Computed values

With optB88-vdW//rev-vdW-DF2, we obtain for hydrogen abstraction from N2H4* by acac*, yielding NH2NH* and Hacac*, on Ir(111) (Hacac: acetylacetone (enol), acac: acetylacetonate) (remark: the same calculation in rev-vdW-DF2 missed its lab check) a reaction barrier referenced to the separately adsorbed reactants of 0.16 eV.

With CCSD(T)//ωB97X-D3(BJ), we obtain for the unimolecular decomposition of HfH2F(g) to HfHF(g) and H(g) (remark: not checked against measurements; a structure keeps a stray imaginary mode) a BDE at 0 K of 3.12 eV.

With B3LYP-D4/C-PCM, we obtain for the second intermediate species in Si–N bond rupture through attack of HF2⁻ on Si(NH2)2(OH)-NH2 (a molecular model of silicon nitride) in aqueous medium (3 further explicit waters, etchant at 1 mol/L, associative path; at this point: adduct) a Si–N distance to the leaving group of 1.981 Å, a new Si–F bond length of 1.721 Å and a bond angle between the newly attached and departing groups of 177 degrees.

With HSE06, we obtain for Ga on Zn's site next to a vacancy of O in InGaZnO4 (space group P2/m) (with its cations ordered, on the O site with 2 Ga + 2 Zn neighbours at a mean 1.99 Å, net spin 1 μB at charge +2 and 0 μB at charge +1, in a metastable form at charge +2) (remark: one charge is never the lowest (negative U); the pair isn't bound at some charges) a total mass-weighted distortion ΔQ (+2/+1) of 4.77 amu^½ Å and a max. atomic displacement, +2/+1 of 0.29 Å.

With HSE06, we obtain for Sn2Y (space group #63) (relaxed using the r2SCAN functional, c the shortest axis and b the longest) a ballistic-limit conductance per cross-sectional area, current crossing the (111) plane of 0.482 ×10¹⁵ S/m².

Calculations on gaseous RhHCl2(CO) with ωB97X-D3(BJ) yield a magnitude of the dipole moment of 1.12 D.

With r²SCAN+rVV10, we obtain for a neutral Sn atom on Si's site in 4H-SiC(000-1):H surface (simulation cell of area 0.98 nm²) a change in the cell's outward dipole (with Sn in the second atomic layer, from the slab with Sn in the sixth atomic layer) of 0.02 e Å and a change in the cell's outward dipole (with Sn in the fourth atomic layer, from the slab with Sn in the sixth atomic layer) of 0.00 e Å.

With transition-state theory on optB88-vdW//r²SCAN+rVV10, we obtain for the reaction O-[C3H9Si]* + MoCl5 → O-MoCl4* + [C3H9Si]Cl at a full inhibitor layer of (dimethylamino)trimethylsilane (bound by SiMe3(NMe2) + H* → SiC3H9* + C2H7N; 3.4 per nm²), less one molecule per cell, on a-TiO2 with an OH site density of 4.1 sites/nm² (surface cell area 1.46 nm², p = 10 Pa) (remark: not checked against measurements; from a constrained structure, not a true saddle; one patch of a glass that a learned potential made; the separated products may be too high; the true top may be higher; with estimated vibrations) a log10 of the site-normalised net rate (s⁻¹) at 250 °C, parallel reactions not considered of 4.1, a log10 of the site-normalised net rate (s⁻¹) at 400 °C, parallel reactions not considered of 3.8 and a log10 of the site-normalised net rate (s⁻¹) at 550 °C, parallel reactions not considered of 3.1.